First-principles data

r²SCAN+rVV10 run on monolayer GeS on Ta2Se finished: unrelaxed W_sep = 0.344 J/m2, interlayer spacing at the contact = 3.168 angstrom, contact work function = 3.809 eV, vacuum level change (sheet-covered minus bare surface) = 0.177 eV
r²SCAN+rVV10 run on cubic LaNi2(110)/orthorhombic Ca2Ge(011) (remark: this method failed a lab check: work of separation) finished: work of separation per unit area = 1.50 J/m2
DFT-r2SCAN run on CaAl2 on β-Ga2O3(100) finished: interfacial energy per unit area (γ_int) = -2.92 J/m2
DFT-r2SCAN run on α-FeSi2/CdS(0001) stack finished: interfacial energy per unit area (γ_int) = 1.46 J/m2